Computed values

compound	case	method	remark	result
MgZnO2 (Pmc21) with W on 6.25% of the Zn sites (1.3×10²¹ cm⁻³)	ordered alloy, periodic array of neutral dopants, at the undoped r2SCAN lattice, site symmetry 1, no spin-orbit coupling	r2SCAN	not checked against measurements; another form is close in energy, and other methods may prefer it	theoretical second-lowest majority-spin in-gap impurity band, mean energy above the VBM 2.44 eV; theoretical bottom of the second-lowest majority-spin impurity band in the gap above the valence band edge 2.43 eV; theoretical maximum energy of the second-lowest majority-spin in-gap impurity band above the VBM 2.46 eV; filling of the second-lowest majority-spin impurity band in the gap 100 %; W projection of the second majority-spin impurity band up from the bottom of the gap 67 %; 2nd-lowest majority-spin in-gap IB weight on W's neighbors 16 %
monoclinic β polymorph of Ga2O3 (C2/m) with Ga-site V doping (site fraction 4.17%, dopant density 1.6×10²¹/cm³)	neutral dopants periodically arranged on Cs sites with 6-fold oxygen coordination, undoped lattice constants from r2SCAN, SOC omitted	LAK on r2SCAN geometries	not checked against measurements	theoretical second-lowest majority-spin in-gap impurity band, mean energy above the VBM 2.25 eV; theoretical bottom of the second-lowest majority-spin impurity band in the gap above the valence band edge 2.23 eV; theoretical maximum energy of the second-lowest majority-spin in-gap impurity band above the VBM 2.28 eV; filling of the second-lowest majority-spin impurity band in the gap 100 %; V projection of the second majority-spin impurity band up from the bottom of the gap 85 %; 2nd-lowest majority-spin in-gap IB weight on V's neighbors 10 %